DFT results

Within HSE06, Ni on Si's site in diamond cubic Si (Fd-3m) (charge -1, spin 1/2, about Cs symmetry, nucleus: Si with 1 Ni at 2.27 Å and 3 Si at 2.35 to 2.39 Å, 2.27 Å from the atom with the most spin, mean of 2 alike) (remark: not the lowest state that a search found; the ground state is unsure; the isotropic part lacks core polarization) is found to have a principal ²⁹Si hyperfine value (smallest in size) of -95.5 MHz, a principal ²⁹Si hyperfine value (middle in size) of -97.8 MHz and a principal ²⁹Si hyperfine value (largest in size) of -122 MHz.